DFT results

Formula & Space group & System & Method & Conduction-band effective mass [m_e] \\
\hline
YAsO4 & P21/c & carriers: electrons & HSE06 with spin-orbit coupling where it matters, over all directions & 0.48 \\